Computed values

According to PBEsol, a rhombohedral ordered In<sub>0.25</sub>Al<sub>0.75</sub>N(11-20) slab (No. 160) (film thickness 8.0 Å) has an electron affinity of 4.0 eV.

At the r²SCAN+SOC level, a tetragonal TaRh<sub>2</sub>Al(110) slab (No. 123) (film thickness 8.1 Å) shows a work function of 4.6 eV.

At the PBEsol level, CsKZn2As2 (P-3m1) shows a lowest optical phonon at the zone centre (negative if imaginary) of 44.31 cm⁻¹.

At the HSE06 level, the (100) surface of FrTl2Cl3 (I4/mmm) (4.7 Å film) shows a theoretical band gap of 4.6 eV.

According to r2SCAN, Y<sub>Sc</sub> (site 2 of 2) in tetragonal Sc<sub>8</sub>GeAs<sub>5</sub> (No. 82) (1/16 substitution) has a substitution energy of 0.0 eV.

According to PET-OMat-S (machine-learned potential), a tetragonal Co<sub>4</sub>Pt(110) slab (No. 87) (film thickness 4.0 Å) has a surface energy of 2.5 J/m².

At the PET-OMat-S (machine-learned potential) level, Ti<sub>Ta</sub> in triclinic Zr<sub>2</sub>TaMoC<sub>4</sub> (No. 1) (1/4 substitution) shows a substitution energy of -0.3 eV.

At the HSE06 level, V<sub>Y</sub><sup>0</sup> in tetragonal Y<sub>2</sub>PdCu<sub>3</sub>Ga<sub>4</sub> (No. 115) (supercell size: 30 atoms) shows a density of states within about 0.4 eV of the Fermi level of 0.392 states/eV per atom.

At the HSE06 level, Br<sub>Sb</sub><sup>0</sup> in hexagonal La<sub>5</sub>Sb<sub>3</sub>Br (No. 193) (36 atoms per supercell, pure elements as reference) (remark: doubtful: it includes the strain energy of another functional's geometry) shows a formation energy of 0.8 eV.

According to LDA, a film with its surfaces parallel to the (100) planes of Sr<sub>2</sub>NiO<sub>3</sub>Cl (~8 Å thick, outermost Ni replaced by Co) has a density of states within about 0.2 eV of the Fermi level of 0.528 states/eV per atom, a spin polarisation near the Fermi level of -31.68 % and a largest spin moment on one atom of 2.560 μB.

At the r²SCAN+D3(BJ)+SOC level, monoclinic BaScCuSe<sub>3</sub> (No. 11) shows a hole mass (harmonic mean over directions) of 0.704 m_e.

According to PBEsol, Mo substituting for Re in NaReF6 (Fm-3m) (1 in 4) has a density of states within about 0.4 eV of the Fermi level of 0.525 states/eV per atom, a spin polarisation near the Fermi level of 96.23 %, a net spin moment of the cell of 7 μB and a largest spin moment on one atom of 1.098 μB.

According to HSE06, an orthorhombic FeCo<sub>5</sub>Ni<sub>12</sub>(100) slab (No. 65) (film thickness 10.4 Å) has a density of states within about 0.2 eV of the Fermi level of 0.210 states/eV per atom, a spin polarisation near the Fermi level of 27.94 % and a largest spin moment on one atom of 3.364 μB.

At the r²SCAN+SOC level, V<sub>Au</sub><sup>0</sup> (site 1 of 4) in triclinic La<sub>3</sub>Au<sub>8</sub>Al<sub>3</sub> (No. 2) (supercell size: 28 atoms) shows a density of states within about 0.4 eV of the Fermi level of 0.502 states/eV per atom.

At the HISS level, an orthorhombic BaSr<sub>2</sub>O<sub>3</sub>(100) slab (No. 71) (film thickness 5.5 Å) shows a theoretical band gap of 2.5 eV.

According to r2SCAN, a monoclinic RuPtO<sub>4</sub>(010) slab (No. 14) (film thickness 9.0 Å) has a work function of 6.4 eV.